{"formula": "L12 Fe3Ge", "case": "Cd(Ge) center, 1 of 8 replaced", "xc": "HISS", "average DOS within approximately ±0.4 eV of the Fermi level [states/eV per atom]": 0.293, "spin polarisation in the vicinity of the Fermi level [%]": -22.16, "total spin moment per cell [μB]": 65.97, "largest on-site spin moment [μB]": 2.966}